According to r2SCAN+rVV10, chlorine on the oxygen site in K₂RuO₂F₄ (space group C2/m) (1/8 substitution) (remark: doubtful: differences from other cells or methods may come from unequal k-meshes, smearings or other settings) has a largest local spin magnetic moment μ_spin of 1.455 Bohr magnetons.
According to r2SCAN+rVV10, CrCo₃Te₄Br₄ (space group P1) (remark: doubtful) has a largest local spin magnetic moment μ_spin of 3.271 Bohr magnetons.